{"compound": "tantalum disulfide (TaS2)", "space_group": "Pa-3", "measured": "TaS2 (hexagonal): formation enthalpy = -354 kJ/mol (298 K)", "method": "DFT-r2SCAN", "remark": "doubtful: it includes the strain energy of another functional's geometry", "formation enthalpy [eV/atom]": -0.79}